Simulation summary

## Sn$_3$SiGe$_2$ in #44, (001) in-plane biaxial strain of -1%
PBE results
remark: doubtful
N(E) within ~0.2 eV of E$_F$: 0.103 states/eV per atom

## TiSi in Cmmm, +0.5% biaxial strain in the (010) plane
optB86b-vdW results
N(E) within ~0.2 eV of E$_F$: 0.553 states/eV per atom
mean magnitude of the group velocity on the Fermi surface: 4.346 10⁵ m/s
E$_{strained}$ − E$_{unstrained}$: 0.230 meV/atom
mean in-plane stress (negative in compression): 0.905 GPa

## ZrPt$_2$Se$_6$ in #164
LDA results
N(E) within ~0.2 eV of E$_F$: 0.158 states/eV per atom

## NiCu$_2$Al in #10
PBEsol results
N(E) within ~0.2 eV of E$_F$: 0.451 states/eV per atom
mean magnitude of the group velocity on the Fermi surface: 5.366 10⁵ m/s

## TiMo$_2$ in #139
PBEsol results
N(E) within ~0.2 eV of E$_F$: 0.814 states/eV per atom

## ordered In$_{0.5}$Al$_{0.5}$P$_{0.5}$Sb$_{0.5}$ in #25
PBE results
N(E) within ~0.2 eV of E$_F$: 0.366 states/eV per atom
mean magnitude of the group velocity on the Fermi surface: 9.425 10⁵ m/s